Calculated properties

* MoCr10C3 in Fm-3m: DFT-r2SCAN electronic DOS at the Fermi energy 0.53 per eV per atom
* MnPtGa in P-6m2: DFT-r2SCAN electronic DOS at the Fermi energy 0.37 per eV per atom
* Ca2CuAlO5 in Ima2: DFT-r2SCAN electronic DOS at the Fermi energy 0.033 per eV per atom
* Mg2Zn16Ga in R3m: DFT-r2SCAN electronic DOS at the Fermi energy 0.26 per eV per atom
* VPt2Ag in P4/mmm: DFT-r2SCAN electronic DOS at the Fermi energy 0.73 per eV per atom
* Hf3Ti4Bi2 in C2/m: DFT-r2SCAN electronic DOS at the Fermi energy 0.68 per eV per atom
* La2MgPd3Al4 in P-4m2: DFT-r2SCAN electronic DOS at the Fermi energy 0.73 per eV per atom
* Nb4ZnC2S in P-6m2: DFT-r2SCAN electronic DOS at the Fermi energy 0.49 per eV per atom
* MoPdAu in I4mm: DFT-r2SCAN electronic DOS at the Fermi energy 0.66 per eV per atom
* Li2AgNpS4 in P2/m: DFT-r2SCAN electronic DOS at the Fermi energy 0.23 per eV per atom
* CaAg3Zn2 in P63/mmc: DFT-r2SCAN electronic DOS at the Fermi energy 0.32 per eV per atom
* Ca2LaYTe4 in P2/m: r2SCAN+rVV10 electronic DOS at the Fermi energy 0.46 per eV per atom
* Hf8Al in I4/mmm: DFT-r2SCAN electronic DOS at the Fermi energy 0.83 per eV per atom
* WAl6 in Cmcm: DFT-r2SCAN electronic DOS at the Fermi energy 0.36 per eV per atom
* La2YMgCo in P4/mmm: DFT-r2SCAN electronic DOS at the Fermi energy 1.40 per eV per atom
* TiNb2Bi in Cmcm: DFT-r2SCAN electronic DOS at the Fermi energy 0.77 per eV per atom